Task: estimate the r²SCAN with half a core hole result for an O atom (neighbours Ga at 1.81 Å (which has 4 O), In at 2.01 Å (4 O), Zn at 2.02 Å (4 O); 1.88 Å from the defect) at an O vacancy (charge +2; the missing O was bonded to 2 In, 1 Ga and 1 Zn; nearest metals Ga at 2.1 Å, Zn at 2.4 Å, In at 2.4 Å, In at 2.6 Å and Ga at 3.2 Å) in amorphous In-Ga-Zn oxide (In:Ga:Zn = 2:1:2) (1 eV broadening, energy scale calibrated to ZnO's measured peak) (remark: such values missed their lab check; a learned potential made the glass).
Answer: O K-edge XANES onset energy at σ = 0.25 Mb 531.60 eV, O K-edge absorption centroid position in the 528–548 eV window 538.89 eV, X-ray absorption peak energy Ep (O K edge, 1st of 4 peaks) 535.2 eV, energy of the 2nd of 4 peaks in the O K-edge XANES 537.2 eV, O K-edge XANES peak position (peak 3 of 4) 539.1 eV and energy of the 4th of 4 peaks in the oxygen K-edge X-ray absorption spectrum 544.5 eV

Q: What does B2GP-PLYP-D3(BJ)//ωB97X-D3(BJ) give for the gas-phase dissociative electron attachment e⁻ + InMe2(OAc) → InMe(OAc) + CH3⁻ (remark: not checked against measurements)?
A: The reaction threshold energy from thermochemistry at 0 K is 2.77 eV.

Task: estimate the r²SCAN+rVV10 result for the etch reaction InF3(s) + 2 H2(g) → InH2F(g) + 2 HF(g) of bulk solid InF3 (R-3c).
Answer: overall reaction energy per removed atom 4.24 eV

Q: What does non-spin-polarized r²SCAN+rVV10//rev-vdW-DF2 give for CHC* → C2* + H* on Cu(111) (remark: the same calculation in rev-vdW-DF2 missed its lab check; these minima needn't be the lowest)?
A: The forward energy barrier measured from the nearest reactant-side minimum along the reaction path is 1.392 eV and the reverse activation energy relative to the adjacent product-side local minimum is 0.846 eV.